1. Ti4InSnC2 in P-6m2, (11-20) surface, 4.7 Å film: LDA electronic DOS in a window of about ±0.2 eV centered on the Fermi energy 0.759 states/eV per atom
2. Nb₃S₄ in P-3m1, atomically thin sheet, 1 layer thick: r2SCAN+D3(BJ)-ATM+SOC electron work function 5.83 eV